Task: estimate the r2SCAN+rVV10 result for CsRbSnS3 (#12).
Answer: band-gap shift per unit pressure 57.0 meV/GPa, computed band gap volume deformation potential -1.03 eV, computed hydrostatic deformation potential of the lowest direct gap (dE/d ln V) -1.03 eV and bulk modulus 18.1 GPa